First-principles data

Within HISS, the S_Si–H complex near the Si(001)/SiO2 interface (4.0 Å from interface 1 on the Si side) (remark: one site in one model; not checked against measurements) is found to have a defect passivation energy with chemical potentials set by H2 molecules (Fermi energy at Si midgap, negative if exothermic) of -0.69 eV. Within HSE, the N_Si–H complex near the Si(001)/HfO2 interface (depth 8.2 Å in the Si, lower (001) face against HfO2, interface 2) (remark: one site in one model; the passivant doesn't stay bonded at the defect; not checked against measurements) is found to have a defect passivation energy with chemical potentials set by H2 molecules (Fermi energy at Si midgap, negative if exothermic) of -0.64 eV. Within r²SCAN, a Ga vacancy with added H near the interface of SiO2 on the polar faces of GaN (3.3 Å into the GaN from interface 1, the Ga face, (0001), of GaN against SiO2) (remark: one site in one model; not checked against measurements) is found to have a reaction energy ΔE of passivation by atom exchange with H2 molecules, for a Fermi level in the middle of the GaN band gap (ΔE < 0 if exothermic) of -2.46 eV. a Ga vacancy with added H near the interface of Al2SiO5 on GaN(0001) (distance from interface 1 3.5 Å, within GaN, (0001) Ga-face in contact with Al2SiO5) was studied in HISS (remark: one site in one model; the defect moves or rebonds away from this site; includes a wider rearrangement of the stack; not checked against measurements), where its reaction energy ΔE of passivation by atom exchange with H2 molecules, for a Fermi level in the middle of the GaN band gap (ΔE < 0 if exothermic) equals -1.96 eV. a complex of one oxygen vacancy and 2 hydrogen atoms near the interface of amorphous SiO2 with the β-Ga2O3(-201) substrate (1.0 Å deep, β-Ga2O3 side of interface 1) was studied in HISS (remark: one site in one model; the passivant doesn't stay bonded at the defect; its depth differs with its charge; not checked against measurements), where its passivation reaction energy (negative if exothermic) exchanging atoms with H2 molecules (Fermi level at mid-gap of β-Ga2O3) equals -2.70 eV. Within HSE, Ti on Ga's site with added H near the interface of amorphous Al2O3 on β-Ga2O3(-201) (2.3 Å deep, β-Ga2O3 side of interface 1) (remark: one site in one model; its depth differs with its charge; not checked against measurements) is found to have a passivation reaction energy (negative if exothermic) exchanging atoms with H2 molecules (Fermi level at mid-gap of β-Ga2O3) of -0.89 eV. Within HISS, an In dangling bond (backed by two As and two O) with added H near the interface of Al2O3 on In-terminated InAs(001) (1.0 Å into the InAs from interface 1, the upper cation-terminated (001) face of InAs against Al2O3) (remark: one site in one model; a lower structure may be missing; a form with H as a separate proton is probably lower; not checked against measurements) is found to have a reaction energy ΔE of passivation by atom exchange with H2 molecules, for a Fermi level in the middle of the InAs band gap (ΔE < 0 if exothermic) of 1.69 eV. Within r²SCAN, C on N's site with added H near the interface of pseudomorphic Al0.25Ga0.75N on GaN(0001) (distance from interface 1 4.2 Å, within GaN, (0001) Ga-face in contact with Al0.25Ga0.75N) (remark: one site in one model; not checked against measurements) is found to have a reaction energy ΔE of passivation by atom exchange with H2 molecules, for a Fermi level in the middle of the GaN band gap (ΔE < 0 if exothermic) of -0.09 eV. P on Si's site with added H near the interface of HfO2/SiO2 on Si0.75Ge0.25(001) strained to Si (7.3 Å into the Si0.75Ge0.25 from interface 1, the upper (001) face of Si0.75Ge0.25 against SiO2) was studied in HISS (remark: one site in one model; the passivant doesn't stay bonded at the defect; its depth differs with its charge; not checked against measurements), where its reaction energy ΔE of passivation by atom exchange with H2 molecules, for a Fermi level in the middle of the Si0.75Ge0.25 band gap (ΔE < 0 if exothermic) equals 1.29 eV. a Si vacancy with added 2 H near the interface of HfO2/SiO2 on Si(001) (3.0 Å into the Si from interface 1, the upper (001) face of Si against SiO2) was studied in r²SCAN (remark: one site in one model; a nearby site is lower; a lower state of another sort isn't counted; not checked against measurements), where its defect passivation energy with chemical potentials set by H2 molecules (Fermi energy at Si midgap, negative if exothermic) equals -1.83 eV. a regular Si-Si bond with added 2 H near the interface of SiO2 on relaxed Si0.25Ge0.75(001) (0.7 Å from interface 2 on the Si0.25Ge0.75 side) was studied in HISS (remark: one site in one model; not checked against measurements), where its reaction energy ΔE of passivation by atom exchange with H2 molecules, for a Fermi level in the middle of the Si0.25Ge0.75 band gap (ΔE < 0 if exothermic) equals -0.22 eV. O vacancy with 2 added H atoms near the amorphous HfO2/amorphous SiO2 interface (2.7 Å into the a-HfO2 from interface 1) was studied in HSE (remark: one site in one model; includes a wider rearrangement of the stack; a lower structure may be missing; not checked against measurements), where its reaction energy for defect passivation using H2 molecules as source or sink of atoms, Fermi level at the middle of the amorphous HfO2 band gap (exothermic negative) equals -0.27 eV. Within HISS, an N dangling bond plus added H (two Si back-bonds) near the Si3N4/Al0.25Ga0.75N polar-face interfaces (5.3 Å deep in a-Si3N4 beyond interface no. 1 (metal-polar Al0.25Ga0.75N(0001))) (remark: one site in one model; a lower structure may be missing; not checked against measurements) is found to have a reaction energy ΔE of passivation by atom exchange with H2 molecules, for a Fermi level in the middle of the Al0.25Ga0.75N band gap (ΔE < 0 if exothermic) of -2.16 eV. a V_S–2H complex near the a-HfO2/monolayer MoS2 interface (1.5 Å from interface 1, on the MoS2 monolayer side) was studied in HISS (remark: one site in one model; the passivant doesn't stay bonded at the defect; a broken-symmetry spin state; its depth differs with its charge; not checked against measurements), where its passivation energy with atoms taken from or released to H2 molecules, EF at mid-gap of 1L MoS2 (negative exothermic) equals -3.00 eV. Within HISS, a Ga dangling bond (backed by three N) with added H near the interface of HfO2 on GaN(0001) (0.7 Å into the GaN from interface 1, the Ga face, (0001), of GaN against HfO2) (remark: one site in one model; a lower structure may be missing; not checked against measurements) is found to have a reaction energy ΔE of passivation by atom exchange with H2 molecules, for a Fermi level in the middle of the GaN band gap (ΔE < 0 if exothermic) of 0.00 eV. Within HISS, an O vacancy decorated with 2 H near the interface of amorphous SiO2 on amorphous InGaZnO4 (model no. 2) (1.2 Å into the a-InGaZnO4 from interface 1) (remark: one site in one model; the defect moves or rebonds away from this site; an unsure charge correction; a lower structure may be missing; the passivant doesn't stay bonded at the defect; not checked against measurements) is found to have a reaction energy for defect passivation using H2 molecules as source or sink of atoms, Fermi level at the middle of the amorphous InGaZnO4 band gap (exothermic negative) of -3.00 eV. a near-interface O vacancy complexed with 2 H atoms at o-Hf0.5Zr0.5O2(100)/a-SiO2 (d = 3.0 Å from interface 1, in the o-Hf0.5Zr0.5O2 region) was studied in HISS (remark: one site in one model; a nearby site is lower; a lower state of another sort isn't counted; the passivant doesn't stay bonded at the defect; its depth differs with its charge; not checked against measurements), where its passivation ΔE (exothermic negative) for atom exchange with H2 molecules, Fermi level at mid-gap in orthorhombic Hf0.5Zr0.5O2 equals -0.28 eV. Within HSE, P on Si's site with added H near the interface of Si2N2O on Si(001) (3.5 Å into the Si from interface 1) (remark: one site in one model; includes a wider rearrangement of the stack; an unsure charge correction; not checked against measurements) is found to have a defect passivation energy with chemical potentials set by H2 molecules (Fermi energy at Si midgap, negative if exothermic) of -0.80 eV. Within HISS, Mg on Ga's site with added H near the interface of Si3N4 on the polar faces of GaN (5.9 Å into the GaN from interface 1, the Ga face, (0001), of GaN against Si3N4) (remark: one site in one model; not checked against measurements) is found to have a reaction energy ΔE of passivation by atom exchange with H2 molecules, for a Fermi level in the middle of the GaN band gap (ΔE < 0 if exothermic) of -0.10 eV. a V_O carrying 2 extra H atoms near the Al2O3/GaN(0001) heterointerface (a-Al2O3/GaN(0001) Ga-face, interface 1, 4.8 Å into the a-Al2O3) was studied in HSE (remark: one site in one model; a lower state of another sort isn't counted; a lower structure may be missing; not checked against measurements), where its reaction energy ΔE of passivation by atom exchange with H2 molecules, for a Fermi level in the middle of the GaN band gap (ΔE < 0 if exothermic) equals -1.46 eV. Within HISS, a Si vacancy with added 3 H near the interface of SiO2 on the polar faces of 4H-SiC (interface 1 (SiO2 on the silicon face, (0001), of 4H-SiC), 0.7 Å into the 4H-SiC) (remark: one site in one model; the defect moves or rebonds away from this site; includes a wider rearrangement of the stack; the passivant doesn't stay bonded at the defect; its rebonding leaves an atom further out short of a bond; its depth differs with its charge; not checked against measurements) is found to have a passivation energy E_pass vs. H2 molecules at EF = Ev + Eg/2 of 4H-SiC (exothermic if negative) of -4.36 eV. an O vacancy with added H near the interface of amorphous La2O3 on amorphous SiO2 (1.8 Å into the amorphous La2O3 from interface 1) was studied in HSE (remark: one site in one model; the defect moves or rebonds away from this site; a lower structure may be missing; the passivant doesn't stay bonded at the defect; includes a wider rearrangement of the stack; an unsure charge correction; not checked against measurements), where its reaction energy for defect passivation using H2 molecules as source or sink of atoms, Fermi level at the middle of the amorphous La2O3 band gap (exothermic negative) equals -0.75 eV. near-interface C_O plus H in an a-HfO2/a-In2O3 stack (6.4 Å into the a-In2O3 from interface 1) was studied in r²SCAN (remark: one site in one model; includes a wider rearrangement of the stack; an unsure charge correction; its depth differs with its charge; not checked against measurements), where its reaction energy for defect passivation using H2 molecules as source or sink of atoms, Fermi level at the middle of the amorphous In2O3 band gap (exothermic negative) equals -1.91 eV.